Computed values

DFT-r2SCAN predicts that monoclinic Pd₄Zn₃Al₂ [C2/m, no. 12] has a Drude plasma energy ħΩ_p of 6.65 eV, an RMS Fermi velocity of 9.46 ×10⁵ m/s, an interconnect figure of merit ρλ of 11.6 ×10⁻¹⁶ Ω m², an ωp,min of 5.40 eV, a plasma frequency along the direction where it is highest of 7.99 eV and a product of bulk resistivity and mean free path (ρ0λ) along the optimal axis of 8.18 ×10⁻¹⁶ Ω m².
r2SCAN+rVV10 predicts that monoclinic Cs₂GeTe₃ [C2/m, no. 12] has an E_hull of 14 meV/atom, a cohesive energy of the solid of 2.99 eV/atom, a crystallographic density Dx of 4.54 g/cm³ and an E_form (SOC) of -0.802 eV/atom.